Calculated properties

## Si DB (three Si back bonds) with the DB atom replaced by P near the Si₂N₂O/Si(001) interface, 1.0 Å from interface 2 on the Si side
r²SCAN results
remark: one site in one model; not checked against measurements
passivation reaction energy (negative if exothermic) exchanging atoms with black P and Si (Fermi level at mid-gap of Si): -1.20 eV

## ML HfS₂ atop polar ML CuInP₂Se₆, commensurate √3×√3/1×1 stack, 30° relative rotation, matching strain applied to the polar layer, its dipole moment directed towards HfS₂, which faces its copper side
HSE06-D3(BJ) on r²SCAN+rVV10 geometries results
remark: not checked against measurements
voltage of the top-side vacuum with respect to the bottom-side vacuum: 0.311 V

## an As vacancy near the interface of Al2O3 on As-terminated GaAs(001), 3.6 Å into the GaAs from interface 1, the upper As-terminated (001) face of GaAs against Al2O3, at a site bonded to 4 Ga
HSE06 results
remark: one site in one model; a metastable level; the defect moves or rebonds away from this site; not converged with the cell's size; this method missed its lab check
thermodynamic charge-state transition energy (-2/-3) measured from the valence band top of amorphous Al₂O₃: 4.92 eV
thermodynamic transition level (-2/-3), energy below the conduction band minimum of amorphous Al₂O₃: 0.52 eV

## electron-impact cracking of NbF₅(OH₂) gas to NbF₄(OH₂)⁺ + F + 2e⁻
CCSD(T)//ωB97X-D3(BJ) results
remark: not checked against measurements
minimum energy thermochemically required for the reaction at 0 K: 12.74 eV

## monoclinic HfO₂ in No. 14, N–Ta complex (NO–TaHf), global-minimum configuration found for each charge state
r²SCAN results
remark: not checked against measurements
lowest principal elastic dipole moment at charge 0 (positive sign: defect expands the lattice): -5.1 eV
P_2 (q = 0), elastic dipole tensor eigenvalue with P_1 ≤ P_2 ≤ P_3 (positive for expansion): -2.6 eV
largest eigenvalue of the defect force-dipole tensor at charge 0 (positive when the defect expands the lattice): -1.4 eV

## α-cristobalite SiO2(101) with 4.9 single silanols per nm², band of the O-H stretch of weakly hydrogen-bonded OH bonded to Si (the lower in wavenumber of 2 such; one mode per cell) at the reacting site before the step O-H* + Si(nPr)Cl3 → O-Si(nPr)Cl2* + HCl, 1.6 nm² cell
r²SCAN+rVV10 results
mean length of the bonds involved in the stretch: 0.968 Å
Cartesian harmonic force constant k coupling the two atoms along their bond: 47.1 eV/Å²
H-bond length d(H···O): 2.30 Å

## one Si atom on suspended monolayer h-BN with a tetravacancy from removing one N and its three nearest neighbours, its 6 edge atoms each passivated by one H
transition-state theory on rev-vdW-DF2 on r²SCAN+rVV10 geometries results
remark: not checked against measurements; the atom probably desorbs more easily than it passes; assumes that the spin changes freely; rough, by a factor of ten or more; no tunnelling
common logarithm of the rate per second of passage over the barrier through the sheet, from where it lands, at 25 °C: -6.2
common logarithm of the rate per second of passage over the barrier through the sheet, from where it lands, at 400 °C: 3.9

## monolayer WSe2, etch step ClF3(g) → ClF2 (near the surface, with no covalent bond to it) + F (on 1 Se), where the ClF2 is held as an anion (ClF3 breaking its Cl-F bond), in-plane cell area of 1.51 nm²
HSE06-D3(BJ)//r²SCAN+rVV10 results
remark: not checked against measurements
pre-reaction adsorption energy (negative = favorable): -0.36 eV
E_rxn (product minus isolated reactants): -0.59 eV